We ran r2SCAN+U on orthorhombic Lu2NiO4 (Pbam, No. 55) and found that its volume is 11.6 Å³/atom.
We ran r2SCAN+rVV10 on GeSb4S4 (P-3m1) and found that its volume is 25.6 Å³/atom.
When monoclinic SrLa2CuO5 (C2/m, No. 12) is calculated with r2SCAN meta-GGA, the energy of formation is -2.91 eV/atom.
When the (130) orthorhombic TaMnFe2OsGe surface (Cmc2_1, No. 36) is calculated with r2SCAN+rVV10, the work function is 3.96 eV.
We ran r2SCAN meta-GGA on Cs2Ti2NbTe5 (P-6m2) and found that its bulk modulus is 41 GPa.
We ran HSE06 hybrid DFT on orthorhombic TiGe2N4 (Imma, No. 74) and found that its computed least direct gap is 1.00 eV and its computed band gap with spin-orbit coupling is 1.00 eV.
We ran r2SCAN+rVV10 on triclinic GeSbBr8 (P-1, No. 2) and found that its largest atomic moment is 0.16 μB and its magnetisation is 0.00 T.
When orthorhombic lithium tantalate (Pnma, No. 62) is calculated with r2SCAN meta-GGA, the net moment is 0.00 μB/atom.
When monoclinic PdZrO3 (P2_1/m, No. 11) is calculated with r2SCAN meta-GGA, the net moment is 0.00 μB/atom.
When monoclinic TiTaCr (C2, No. 5) is calculated with r2SCAN meta-GGA, the volume is 15.4 Å³/atom.
When monoclinic Ca4TiO5 (C2/m, No. 12) is calculated with r2SCAN+U, the volume is 13.1 Å³/atom.
We ran HSE06 hybrid DFT on Sb2O5 (C2/c) and found that its computed least direct gap is 2.43 eV.
When the (221) orthorhombic LaCoNi4 surface (Cmmm, No. 65) is calculated with r2SCAN meta-GGA, the surface energy is 1.79 J/m2.
We ran r2SCAN with spin-orbit coupling in second variation on rhombohedral CeY2Fe9 (R-3m, No. 166) and found that its orbital moment of the most magnetic atom in r2SCAN is 0.027 μB.
We ran r2SCAN meta-GGA on TbPtIn (P-62m) and found that its density is 11.96 g/cm³, its energy above competing phases is -70 meV/atom and its states at Fermi level is 0.81 per eV per atom.
We ran r2SCAN+rVV10 on orthorhombic CdAlSbSe (Pca2_1, No. 29) and found that its net moment is 0.00 μB/atom.